pristine Co(0001), C atom (bonded to 2 O and C) of intact adsorbed tBuCOOH, adsorption density 1.19 nm⁻² by r2SCAN ΔSCF on r2SCAN+rVV10 geometries (remark: not checked against measurements) => core-level C 1s binding-energy shift (relative to C bonded to 2 O and C in gaseous tBuCOOH, after adding the adsorbate-free surface's work function) -2.29 eV, initial-state part of the C 1s shift (relative to C bonded to 2 O and C in gaseous tBuCOOH, after adding the adsorbate-free surface's work function) 2.23 eV, final-state (screening) part of the C 1s shift (relative to C bonded to 2 O and C in gaseous tBuCOOH, after adding the adsorbate-free surface's work function) -4.52 eV